DFT results

1. Cu3Au-type Pt$_3$Cd: SG4 volume 15.7 Å³ per atom
2. HgZn$_3$S$_2$Se$_2$ (Pmm2): BEEF-vdW volume 23.9 Å³ per atom
3. Pd$_5$Si (R32): PET-OMat-S (machine-learned potential) volume 14.8 Å³ per atom
4. Mg$_2$ZnSSe$_2$ (Cmc2$_1$): r2SCAN volume 23.9 Å³ per atom